Computed values

Within DD-r2SCAN, N on Ga's site in wurtzite GaN in P63mc (net spin 0 μB at charge +2 and 1 μB at charge +1, in a metastable form at charge +1) is found to have a mass-weighted displacement ΔQ between the charge states (+2/+1) of 3.59 amu^½ Å and a largest displacement of an atom between the charge states (+2/+1) of 0.34 Å.

Within r2SCAN with HSE06 band edges, the platinum interstitial (Ptᵢ) in diamond (C) (remark: a lower state may be missing; spin-orbit coupling matters here, and is left out; less sure for a partly filled d or f shell; an unsure finite-size correction; the host's gap may be too narrow; not converged with the cell's size) is found to have a transition level above valence band (+2/+1) of 0.65 eV and a transition level below conduction band (+2/+1) of 4.65 eV.

The reaction Ru(tmm)(CO)3 → Ru(tmm)(CO)2* + CO (Ru(tmm)(CO)3 = tricarbonyl(trimethylenemethane)ruthenium) at a full inhibitor layer of bis(dimethylamino)dimethylsilane (bound by SiMe2(NMe2)2 + H* → SiC4H12N* + C2H7N; 1.8 per nm²) on a-Al₂O₃ with an OH site density of 7.2 sites/nm² (simulation cell cross-section 1.11 nm²) was studied in ωB97M-V//r2SCAN+rVV10 (remark: not checked against measurements; one patch of a glass that a learned potential made; the slab has a lower form), where its reaction energy (from the separated reactants to the adsorbed products) equals 0.97 eV and its reaction energy (from the separated reactants to the separated products) equals 1.20 eV.

SiH₄/O-terminated TiN(111), the O filling every site of the would-be next N layer (molecularly adsorbed at 1.08 per nm²) was studied in r2SCAN+rVV10 (remark: an idealized termination), where its shortest nonbonded distance from adsorbate Si to surface O equals 3.07 Å and its largest change in Si-H bond length on adsorption equals 0.002 Å.

Within r2SCAN+rVV10, the reaction Si-O + H2O → Si-OH + H-O of one molecule with one Si-O bond in amorphous SiO2 with one OH group to six Si (modelled as Si36O75H6) (at one 1.62 Å bond picked for a low product, with the attacked Si bonded to 4 O, and the leaving O to 2 Si at an angle of 152° to the bond, before the molecule comes) (remark: the glass is a bond-switching model) is found to have a Bader charge of the attacked Si of 3.27 e and a Bader charge of the leaving O of -1.64 e.

AlB2-type VB₂ in P6/mmm, No. 191 was studied in r2SCAN (remark: not checked against measurements), where its electron-phonon coupling constant λ equals 0.315, its transport electron-phonon coupling constant λ_tr (along a) equals 0.402, its transport electron-phonon coupling constant λ_tr (along c) equals 0.393 and its logarithmic average phonon energy ω_log equals 43.6 meV.

An O atom (bonded to 2 In and 2 Zn; 3.10 Å from the defect) at interstitial H (charge -1; as H on metal; nearest metals Zn at 1.6 Å, Zn at 1.7 Å, Zn at 3.0 Å, Ga at 3.1 Å and Zn at 3.2 Å) in a-InGaZnO₄ was studied in r2SCAN (remark: not checked against measurements; a learned potential made the glass; usually not the lowest form at this charge; without the cell's charged background, about 0.2 eV higher per unit of positive charge; with the core hole its sign may differ), where its initial-state O 1s binding-energy shift (relative to its element's mean in the defect-free film) equals -0.38 eV and its initial-state O 1s binding-energy shift (relative to the same atom without the defect) equals 0.00 eV.

the Co + Nb system (two neutral atoms in free space) (b = 0 trajectory on the lowest electronic state found, as a function of relative translational energy) was studied in scalar-relativistic Hartree-Fock (remark: not checked against measurements), where its distance of closest approach (at 3 eV) equals 1.970 Å, its distance of closest approach (at 10 eV) equals 1.599 Å, its distance of closest approach (at 30 eV) equals 1.270 Å, its distance of closest approach (at 100 eV) equals 1.009 Å, its distance of closest approach (at 300 eV) equals 0.798 Å and its distance of closest approach (at 1000 eV) equals 0.599 Å.

Within CCSD(T)//ωB97X-D3(BJ), dissociative electron attachment to gas-phase HfF(OH)₂ yielding Hf(OH)₂⁻ + F (remark: not checked against measurements) is found to have a thermochemical threshold energy at 0 K of 6.41 eV.

Within CCSD(T)//ωB97X-D3(BJ), gaseous Ti(SH)3 (name: tris(sulfanyl)titanium) (remark: not checked against measurements) is found to have a vertical electron affinity of 1.34 eV, an adiabatic electron affinity of 1.75 eV and an anion vertical detachment energy of 2.12 eV.

Within HSE06 on r2SCAN geometries, a Ga atom (neighbours O at 1.84, 1.87 and 1.93 Å; H at 1.55 Å; nearest metal Zn at 3.15 Å; 1.55 Å from the defect) at an O vacancy holding one H (charge -1; as H on metal; the missing O was bonded to 2 Ga and 2 Zn; nearest metals Ga at 1.8 Å, Zn at 2.6 Å, Zn at 2.8 Å, Zn at 3.3 Å and Zn at 3.4 Å) in amorphous Ga-Zn oxide (Ga:Zn = 1:2) (remark: such values missed their lab check; a learned potential made the glass; metals trap two of the electrons, and in HSE06 such forms are almost never as stable as charge +1; includes a lasting rearrangement of the glass) is found to have a quadrupole coupling C_Q of ⁷¹Ga of -28.8 MHz and a field-gradient asymmetry η of 0.43.

Within CCSD(T)//ωB97X-D3(BJ), gaseous BClI2 (name: chlorodiiodoborane) is found to have a vertical ionization energy of 9.53 eV.

the gas-phase reaction CoCp(CO)2 → CoCp(CO) + CO was studied in ωB97M-V//PBE0-D3(BJ) (remark: this method missed its lab check; unsure, as CCSD(T) disagrees), where its reaction enthalpy at 298 K equals 111.3 kJ/mol.

the gas-phase reaction Zr(NMe2)3(OiPr) → Zr(NMe2)3(OH) + propene was studied in PBE0-D3(BJ) (remark: not checked against measurements), where its activation enthalpy at 298 K (one step) equals 262.9 kJ/mol and its activation entropy at 298 K and 1 bar (one step) equals -2 J/(mol K).

Within PBE0-D3(BJ), gaseous LiF is found to have a dipole moment of 6.25 D, a HOMO energy of -7.91 eV, a computed HOMO-LUMO gap of 6.85 eV, a zero-point energy of 5.4 kJ/mol, a standard entropy at 298 K of 200 J/(mol K) and a harmonic wavenumber of the strongest infrared band of 907 cm-1.

Within PBEsol ΔSCF on r2SCAN geometries, the mean line of the regular W atoms inside the electrode in a stack of monoclinic HfO2(010) between W(110) electrodes (remark: one small model of the interface) is found to have a core-level W 4f7/2 binding energy (from the Fermi level, calibrated to one measured line) of 31.09 eV.